crystal & space group & system & functional & remark & result \\
\hline
hydroxylated monoclinic ZrO2(-111), with 4.5 bridging OH per nm² & - & I atom (bonded to Hf, and to Zr of the surface; accepting an H bond from O; one of 2 alike) of intact adsorbed HfI4, coverage 0.75 per nm² & HSE06 ΔSCF on r2SCAN+rVV10 geometries & its lab check passed, but had no case like this; a bond of the surface opens & core-level I 3d5/2 binding energy (from the vacuum level of the adsorbate-free surface, calibrated to one measured line) 624.02 eV \\
cubic Y2O3 & Ia-3 & N on O's site, net spin 1 μB at charge 0 and 0 μB at charge -1 & HSE06 hybrid DFT & such values missed their lab check & emission width at 0 K (electron capture at charge 0) 0.53 eV \\
diamond cubic silicon & Fd-3m, no. 227 & Sn–Cr complex (Sn_Si–Cr_i), charge +1, spin 5/2, about C2v symmetry, nucleus: Si with 4 Si at 2.33 to 2.35 Å, 4.8 Å from the atom with the most spin, mean of 2 alike & HSE06 hybrid DFT & - & net spin on the atom (in its Voronoi cell) 0.007 electrons; net s spin on the atom (in its PAW sphere) 0.002 electrons; net p spin on the atom (in its PAW sphere) -0.002 electrons; net d spin on the atom (in its PAW sphere) 0.002 electrons \\
β-silicon nitride & - & B–Mg complex (B_Si–Mg_Si), charge 0, spin 1/2, about C1 symmetry, nucleus: N with 2 Si at 1.63 to 1.66 Å and 1 Mg at 1.95 Å, 2.63 Å from the atom with the most spin & DD-PBE0 on HSE06 geometries & - & isotropic ¹⁴N hyperfine coupling a 4.74 MHz; axial ¹⁴N hyperfine coupling b (A∥ = a + 2b) 2.44 MHz; quadrupole coupling eQVzz/h of ¹⁴N 1.36 MHz; net spin on the atom (in its Voronoi cell) 0.043 electrons \\
molybdenum phosphide & P-6m2, no. 187 & Au atom occupying a P lattice site (Au_P), Δμi ≤ 0 and vacancy E_f ≥ 0 as the only bounds on the rich limits, no limits from other compounds & optB86b-vdW on r2SCAN geometries & not checked against measurements & solution energy (Mo-rich, Au from bulk Au) 2.05 eV; solution energy (P-rich, Au from bulk Au) 3.42 eV \\
C replacing O, plus added H, near the interface of an amorphous Al2O3 layer on amorphous InGaZnO4 & - & a-InGaZnO4 side of interface 1, d = 2.8 Å & HISS & one site in one model; shallow levels aren't counted; the passivant doesn't stay bonded at the defect; includes a wider rearrangement of the stack; its depth differs with its charge & stable charge across the gap of amorphous InGaZnO4 7 e \\
α-quartz germanium dioxide & - & interstitial Ti (Ti_i) diffusion, path: the lowest for long-range travel along one line, charge +4 & r2SCAN meta-GGA & not checked against measurements & migration barrier 1.13 eV \\
As_Al substitutional defect near the Al2O3/In0.5Ga0.5As(001) interface (cation-terminated In0.5Ga0.5As face) & - & 3.2 Å into the amorphous Al2O3 from interface 1, the upper cation-terminated (001) face of In0.5Ga0.5As against Al2O3, at a site bonded to 4 O & TASK & one site in one model; one charge is only metastable; not converged with the cell's size; the same calculation in HSE06 missed its lab check & transition level above valence band of In0.5Ga0.5As (+2/0) -0.25 eV; transition level above valence band of In0.5Ga0.5As (+1/0) -1.49 eV \\
Ga at the [001] Σ13 (320) symmetric tilt grain boundary in fcc Cu & - & solute swapped for a Cu atom 1.7 Å from the plane of the boundary, one per 0.69 nm² of boundary area & r2SCAN meta-GGA & this method missed its lab check & segregation energy from a substitutional site in bulk Cu (negative if bound) -0.11 eV \\
a-InZnO (In:Zn = 2:1) & - & O atom (bonded to 3 In; 3.14 Å from the defect) at interstitial H (charge +1; as a hydroxyl; nearest metals Zn at 2.3 Å, Zn at 2.4 Å, In at 2.7 Å, Zn at 2.9 Å and In at 2.9 Å) & LAK on r2SCAN geometries & such values missed their lab check; a learned potential made the glass & quadrupole coupling C_Q of ¹⁷O 4.20 MHz \\
free-standing h-BN monolayer with one N vacancy and one H atom on its surface & - & two-sided asymmetry of the relaxed defect, with one side defined as upper & transition-state theory on RPBE-D3(0) on r2SCAN+rVV10 geometries & not checked against measurements; only between two bound sites, not for getting free; leaving the opening costs more; rough, by a factor of ten or more; no tunnelling & log10 of the rate of crossing the barrier through the sheet in s⁻¹ (from where it lands from above, 25 °C) -19.8; log10 of the rate of crossing the barrier through the sheet in s⁻¹ (from where it lands from above, 400 °C) -1.4 \\
a-InGaZnO (In:Ga:Zn = 1:3:2) & - & Ga atom (bonded to 4 O; 3.77 Å from the defect) at an O vacancy (charge +2; the missing O was bonded to 2 Ga and 1 Zn; nearest metals Ga at 2.0 Å, Zn at 2.2 Å, Ga at 2.2 Å, Ga at 2.9 Å and Ga at 2.9 Å) & r2SCAN meta-GGA & not checked against measurements; a learned potential made the glass; without the cell's charged background, about 0.2 eV higher per unit of positive charge; with the core hole its sign may differ & initial-state Ga 1s binding-energy shift (relative to its element's mean in the defect-free film) 0.30 eV; initial-state Ga 1s binding-energy shift (relative to the same atom without the defect) 0.20 eV \\